vdW-DF-cx gives K2S [Fm-3m] a lowest zone-center optical phonon frequency (negative if imaginary) of 126.7 cm⁻¹.
PBEsol predicts that NaCu7O4 [C2/m] has a lowest zone-center optical phonon frequency (negative if imaginary) of 31.67 cm⁻¹.
PBEsol gives Ga2 Li1 Ni1 [Fm-3m, No. 225] a lowest zone-center optical phonon frequency (negative if imaginary) of 166.4 cm⁻¹.
PET-OMat-S (machine-learned potential) predicts that Au2 In1 Ni2 [P3m1, No. 156] has a lowest zone-center optical phonon frequency (negative if imaginary) of 12.76 cm⁻¹.
PET-MAD-S 1.6+D3(BJ) (machine-learned potential) predicts that 2H-CuInO2 (+1.6% (11-20) biaxial strain, out-of-plane dimension fixed) has a lowest zone-center optical phonon frequency (negative if imaginary) of 40.71 cm⁻¹.
LDA gives MgSc2C2 [P-6m2] (+1% biaxial strain in the (0001) plane) (remark: doubtful) a lowest zone-center optical phonon frequency (negative if imaginary) of 116.3 cm⁻¹.
PET-OMat-S (machine-learned potential) predicts that an atomically thin sheet of Se2 Ta1 (biaxial in-plane strain ε = -2%) has a lowest zone-center optical phonon frequency (negative if imaginary) of 138.9 cm⁻¹.
SevenNet-0 (machine-learned potential) predicts that Mg2 Se1 Te1 [Pmn2_1, No. 31] has a lowest zone-center optical phonon frequency (negative if imaginary) of 44.35 cm⁻¹.
PBEsol gives KNaGeF6 [F-43m] a lowest zone-center optical phonon frequency (negative if imaginary) of 31.39 cm⁻¹, a mean clamped-ion dielectric constant of 1.903, an orientationally averaged refractive index in the long-wavelength limit of 1.380 and a ne − no of 0.000.
SevenNet-0 (machine-learned potential) predicts that Ba1 O6 Ru2 Sr1 [P4/mmm, No. 123] has a lowest zone-center optical phonon frequency (negative if imaginary) of 61.45 cm⁻¹.
Tersoff (force field) predicts that Ge5Si3 [P3m1] (+3.6% uniaxial strain along [1-100]) has a lowest zone-center optical phonon frequency (negative if imaginary) of 70.88 cm⁻¹.
MACE-MPA-0 (machine-learned potential) gives Nb1 O5 W1 [I4mm, No. 107] a lowest zone-center optical phonon frequency (negative if imaginary) of -302.1 cm⁻¹.
PBE gives Ba1 Ca1 Si4 [P-3m1, No. 164] (constrained to the BaSrSi4 lattice) a lowest zone-center optical phonon frequency (negative if imaginary) of 84.64 cm⁻¹.
PET-MAD-S 1.6 (machine-learned potential) predicts that Ca1 F4 Pb1 [P4/mmm, No. 123] has a lowest zone-center optical phonon frequency (negative if imaginary) of 98.96 cm⁻¹.
SevenNet-0 (machine-learned potential) gives BaSi2 [P6/mmm] (at 1.5 GPa) a lowest zone-center optical phonon frequency (negative if imaginary) of -41.32 cm⁻¹.
PET-OMat-S (machine-learned potential) gives Fe3Pt2Mn [P4/mmm] a lowest zone-center optical phonon frequency (negative if imaginary) of 81.14 cm⁻¹.